Calculations on TiSi2(111) (Fddd) grown on hexagonal LaBr3(10-10) with r²SCAN+rVV10 yield a shortest interfacial contact distance of 3.09 angstrom and a potential step due to the interface dipole of -0.16 eV.